Calculated properties

Formula	Case	Functional	Remark	Restoring force on the departing fragment at 15.01 fs [eV/Å]	Restoring force on the departing fragment at 30.64 fs [eV/Å]	Restoring force on the departing fragment at 47.69 fs [eV/Å]	Restoring force on the departing fragment at 65.69 fs [eV/Å]	Restoring force on the departing fragment at 86.69 fs [eV/Å]	Restoring force on the departing fragment at 107.69 fs [eV/Å]
chlorinated monoclinic HfO2(-111) with 2.3 terminal Cl per nm² and 6.9 bridging Cl per nm²	recoil ejection of HfCl from the surface, collective outward surface-normal recoil of 15.58 eV on HfCl with its co-shared ligands, 6 Hf-O, 1 Hf-Cl and 1 Cl-Hf substrate bonds, Hf 2.88 Å below the highest atom, 1.31 nm² cell, 0 K, one trajectory, ejecta = kicked atoms and ligands that came along, less those that separated	r2SCAN molecular dynamics	may be off, as the trajectory didn't conserve energy well	4.90	5.03	4.40	2.81	2.67	2.97